Computed values

ScGe (P2$_1$/m, No. 11) | HSE | near-Fermi-level density of states (DOS, window half-width ≈ 0.4 eV) 0.387 states/eV per atom | highest Γ-point phonon frequency of the simulation cell 272.7 cm⁻¹
ordered ScZn$_{0.75}$Cd$_{0.25}$Sn (Imm2, No. 44) | LDA | near-Fermi-level density of states (DOS, window half-width ≈ 0.4 eV) 0.454 states/eV per atom
V$_3$Ta$_2$NbC$_6$ (P4mm, No. 99) | HSE | near-Fermi-level density of states (DOS, window half-width ≈ 0.4 eV) 0.333 states/eV per atom
TiNbRu$_4$Rh$_2$Al$_4$ (C2/m, No. 12) | r²SCAN+D3(BJ)-ATM | near-Fermi-level density of states (DOS, window half-width ≈ 0.4 eV) 0.268 states/eV per atom